Calculated properties

WSi2 [I4/mmm], Pt migration by the vacancy mechanism, on W's site, paired with a vacancy of W / optB86b-vdW on r2SCAN geometries (remark: not checked against measurements; an upper bound; activation energies built on it missed their lab check) / barrier to migration parallel to the (001) plane: 6.29 eV / upper bound on the migration barrier for three-dimensional diffusion: 7.20 eV / maximum saddle-point energy of the dopant-moving jumps, with the lowest dopant–vacancy pair as zero: 2.85 eV